DFT results

scheelite-type potassium metaperiodate by BLYP -> static dielectric constant 7; vs experimental value: static permittivity 5.09 (scheelite structure, polycrystal, 298 K)
cubic double perovskite barium magnesium tungstate by revPBE+D3 -> static dielectric constant 22; vs experimental value: static permittivity 19 (complex perovskite, at microwave frequency)
Sr2InNbO6 [P21/c] by r2SCAN -> static dielectric constant 25; vs experimental value: Sr2InNbO6 (phase not stated): static permittivity 26 (ceramic, microwave frequency)
BaGd2ZnO5 [Pnma] by revPBE -> static dielectric constant 30; vs experimental value: static permittivity 17.2 (ceramic, at 9.8 GHz)
rhombohedral perovskite praseodymium orthoaluminate by r2SCAN0 -> static dielectric constant 22; vs experimental value: static permittivity 25 (approximate)
BT4 [Pmmn] by r2SCAN+rVV10 -> static dielectric constant 43; vs experimental value: static permittivity 40 (ceramic, at 4 GHz)
yttrium monoaluminate [Pnma] by r2SCAN0 -> static dielectric constant 16; vs experimental value: static permittivity 16 (orthorhombic, at 1 MHz)
CdCl2-type nickel dichloride by PBEsol+U (remark: on the crystal relaxed again in that) -> static dielectric constant 5